Simulation summary

| formula | symmetry | system | method | remark | lowest zone-centre optic mode frequency (negative when imaginary) [1/cm] |
|---|---|---|---|---|---|
| ZrSiO₄ | F4̄3m, No. 216 | -0.5% (110) biaxial strain | GGA-PBEsol | doubtful | 24.59 |